DFT results

triclinic Ba$_4$PbS$_8$Sn$_3$ in P1 was studied in DFT (r2SCAN), where its calculated band gap equals 2.0 eV.
Within DFT (PBE), an atomically thin sheet of As$_2$SbSc$_3$Se$_3$Te$_6$ (remark: doubtful) is found to have an ionization energy of 5.7 eV.
A neutral Al vacancy in CuAu-ordered AlGaAs2 in P-4m2 (32-atom cell, from the pure elements) was studied in MACE-MPA-0+D3(BJ) (machine-learned potential), where its formation energy equals 3.0 eV.
Within rev-vdW-DF2, the (010) surface plane of γ-O$_7$Si$_2$Y$_2$ (slab thickness = 16.2 Å) is found to have a calculated smallest direct gap of 4.069 eV.
Within DFT (PBE), a substitutional Ga impurity at the Si site (Ga$_{\mathrm{Si}}$) in tetragonal HfNi$_2$Si$_2$ in I4/mmm (10% Ga-doped, under -1.6% (001) epitaxial strain) is found to have a density of states within about 0.4 eV of the Fermi level of 0.576 states/eV per atom.
A substitutional Al impurity at the Mg site (Al$_{\mathrm{Mg}}$) in tetragonal MgO$_3$Zn$_2$ in I$\bar{4}$m2 (-2.4% biaxial strain in the (001) plane, 1/5 doping) was studied in PBE+rVV10L (remark: doubtful: it includes the strain energy of another functional's geometry), where its substitution energy equals -0.4 eV.
Within SCAN, the (110) surface plane of orthorhombic N$_2$OSi$_2$ in Cmc2$_1$ (slab thickness = 18.9 Å) is found to have an ionization energy of 6.9 eV.
Within DFT-LDA, an atomically thin sheet of rhombohedral CdCl$_2$ in R$\bar{3}$m (thickness of 3 layers) is found to have an ionization energy of 8.1 eV.
The (001) surface of GeSiO4 in C2 (19.0 Å film) was studied in PBE+D3(BJ), where its calculated band gap equals 2.8 eV.
Within rSCAN, monoclinic Ge$_2$S$_2$SeSn$_2$Te in Pm (remark: doubtful: it includes the strain energy of another functional's geometry) is found to have an energy of mixing from Sn2Ge2Se3Te and Sn2Ge2S3Te in the Pm structure of -0.233 meV/atom.
Within MACE-MPA-0 (machine-learned potential), orthorhombic GeNi$_2$Si in Pmc2$_1$ is found to have a shear modulus (Hill average) of 66.92 GPa and a Young's modulus (Hill average) of 174.5 GPa.
Within WC, the (100) surface plane of MnP-type NiSi in Pnma (slab thickness = 7.7 Å) (remark: doubtful: it includes the strain energy of another functional's geometry) is found to have a surface energy of 2.6 J/m2.
The (001) surface plane of rock salt CTa (slab thickness = 6.7 Å) was studied in DFT (PBEsol), where its mean distance to the nearest neighbour equals 2.152 Å, its distance between the film's outermost nuclei equals 4.625 Å and its shortest distance between two atoms equals 2.074 Å.
Within WC, a neutral missing In atom (V$_{\mathrm{In}}$) (site 2 of 4) in rhombohedral As$_5$GaIn$_4$ in R3m (30-atom supercell, referenced to the pure elements) (remark: doubtful: it includes the strain energy of another functional's geometry) is found to have a formation energy of 2.8 eV.
A neutral Li vacancy (V$_{\mathrm{Li}}$) in bcc Li (simulation box of 54 atoms) was studied in DFT (PBEsol), where its density of states within about 0.4 eV of the Fermi level equals 0.487 states/eV per atom.
Within DFT (r2SCAN), MnFe2Pd3Ni6 in Pm is found to have a net magnetic moment of 1.3 μB/atom.